Simulation summary

Calculations on the reaction Mo(CO)6 → Mo(CO)5* + CO on hydroxylated α-cristobalite SiO2(101) (4.9 single silanols/nm²) (A = 1.63 nm² per cell) with rev-vdW-DF2//r²SCAN+rVV10 (remark: r2SCAN+rVV10 missed its lab check on barriers) yield a reaction barrier from the adsorbed state of 1.33 eV and a transition-state energy relative to the separated reactants of 0.90 eV.
Calculations on the reaction Ru(EtCp)* + H2 → RuH* + EtCpH on Si(100)-(2×1), with one H on each dimer atom, carrying the product of Si-H* + Ru(EtCp)(dmpd) → Si-Ru(EtCp)* + Hdmpd (A = 1.18 nm² per cell) with r²SCAN+rVV10 (remark: not checked against measurements; the reference surface relaxed to a lower form; the saddle may be that of another motion) yield a reaction barrier from the adsorbed state of 0.41 eV, a transition-state energy relative to the separated reactants of 0.16 eV and a largest E_a from a path minimum of 0.99 eV.
Calculations on the reaction O-H* + MoCl5 → O-MoCl4* + HCl on Si0.5Ge0.5(100) surface with each dimer's Si bearing OH and its Ge bearing H, on alternate sides of the dimer row (A = 1.22 nm² per cell) with HSE06-D3(BJ)//r²SCAN+rVV10 (remark: r2SCAN+rVV10 missed its lab check on barriers; its electronic state is in doubt; one random arrangement of the alloy) yield a reaction barrier from the adsorbed state of 0.65 eV.
With RPBE//r²SCAN+rVV10, we obtain for the reaction 2 SiC4H11O3* → Si2C4H13O6* + C4H9* at a full inhibitor layer of butyltrihydroxysilane (bound by Si(nBu)(OH)3 → SiC4H11O3* + ½ H2; 5.2 per nm²) on clean (110) facet of Mo (A = 1.54 nm² per cell) (remark: r2SCAN+rVV10 missed its lab check on layers' densities and losses; from a constrained structure, not a true saddle) a barrier height of 2.13 eV.
With RPBE//r²SCAN+rVV10, we obtain for the reaction O-H* + Ti(NMe2)4 → O-Ti(NMe2)3* + HNMe2 (Ti(NMe2)4 = tetrakis(dimethylamido)titanium) on disordered RuO2 layer on Ru(0001), with 3.8 OH per nm² (a model of ruthenium's native oxide) (1.57 nm² cell) (remark: r2SCAN+rVV10 missed its lab check on barriers; a structure isn't fully relaxed; includes a change of the surface's moments; includes a rearrangement of the surface; its electronic state is in doubt; one patch of a glass that a learned potential made) a reaction barrier from the adsorbed state of 0.68 eV.
With rev-vdW-DF2//r²SCAN+rVV10, we obtain for the reaction N-H* + Cu(dmap)2 → N-Cu(dmap)* + Hdmap (Cu(dmap)2 = bis(1-dimethylamino-2-propoxo)copper) on amorphous Si3N4 with 4.3 NH2 and 4.3 NH per nm² (2.33 nm² cell) (remark: r2SCAN+rVV10 missed its lab check on barriers; its edge-sharing tetrahedra may be unusually reactive; one patch of a glass that a learned potential made; the slab has a lower form) a reaction barrier from the adsorbed state of 0.77 eV and a transition-state energy relative to the separated reactants of -0.39 eV.
With rev-vdW-DF2//r²SCAN+rVV10, we obtain for the reaction C6H9* + H2 → BuCCH + H* at a full inhibitor layer of 1-hexyne (bound by BuCCH → C6H9* + ½ H2; 6.3 per nm²) on clean (0001) facet of Ru (A = 1.57 nm² per cell) (remark: r2SCAN+rVV10 missed its lab check on layers' densities and losses; a higher saddle may lie on the way; a lower path may exist) a reaction barrier from the adsorbed state of 1.34 eV and a transition-state energy relative to the separated reactants of 1.29 eV.
Calculations on the reaction Cl* + MoF6 → F* + MoF5Cl on chlorinated (-111) surface of monoclinic HfO2 with terminal and bridging Cl coverages of 2.3 and 6.9 nm⁻², respectively (A = 1.31 nm² per cell) with HSE06-D3(BJ)//r²SCAN+rVV10 (remark: r2SCAN+rVV10 missed its lab check on barriers; includes the strain of a crowded layer; the saddle covers only part of the step) yield a reaction barrier from the adsorbed state of 0.89 eV and a transition-state energy relative to the separated reactants of 0.48 eV.
Calculations on the reaction C5H13O3Si* + H2O → C5H14O3Si + OH* at a full inhibitor layer of trimethoxy(propyl)silane (bound by Si(nPr)(OMe)3 + H* → SiC5H13O2* + CH4O; 2.0 per nm²) on amorphous WO3 with 4.1 OH per nm² (a model of tungsten's native oxide) (1.46 nm² cell) with HSE06-D3(BJ)//r²SCAN+rVV10 (remark: r2SCAN+rVV10 missed its lab check on layers' densities and losses; a higher saddle may lie on the way; one patch of a glass that a learned potential made) yield a reaction barrier from the adsorbed state of 1.54 eV and a transition-state energy relative to the separated reactants of 1.25 eV.
Calculations on the reaction [C5H7O2]* + RuCpEt(CO)2 → Et* + [C5H7O2]Ru(C5H5)(CO)2* (RuCpEt(CO)2 = dicarbonyl(cyclopentadienyl)(ethyl)ruthenium) at a full inhibitor layer of acetylacetone (enol) (bound by Hacac → C5H7O2* + ½ H2; 3.4 per nm²) on bare TiN(100) surface (A = 1.78 nm² per cell) with rev-vdW-DF2//r²SCAN+rVV10 (remark: not checked against measurements; from a constrained structure, not a true saddle; its electronic state is in doubt) yield a reaction barrier from the adsorbed state of 4.99 eV.
Calculations on the reaction [C6H5N]H* + Mo(NMe2)4 → [C6H5N]Mo(NMe2)3* + HNMe2 (Mo(NMe2)4 = tetrakis(dimethylamido)molybdenum) at a full inhibitor layer of aniline (bound by aniline → C6H6N* + ½ H2; 2.7 per nm²), less one molecule per cell, on clean (110) facet of W (A = 1.48 nm² per cell) with optB88-vdW//r²SCAN+rVV10 (remark: not checked against measurements; its electronic state is in doubt) yield a reaction barrier from the adsorbed state of 1.08 eV.
Calculations on the reaction Mo(PhEt)(PhEt·H)* + H2 → MoH(PhEt)* + PhEt·H2 on Mo(PhEt)2-exposed amorphous Al2O3 (7.2 OH·nm⁻²) carrying O-Mo(PhEt)(PhEt·H)* from reaction with O-H* (A = 2.22 nm² per cell) with optB88-vdW//r²SCAN+rVV10 (remark: not checked against measurements; a lower path may exist; a spin crossing wasn't calculated; a structure isn't fully relaxed; an unconfirmed saddle; its electronic state is in doubt; one patch of a glass that a learned potential made; the saddle may be that of another motion; the slab has a lower form) yield a reaction barrier from the adsorbed state of 1.29 eV and a transition-state energy relative to the separated reactants of 1.21 eV.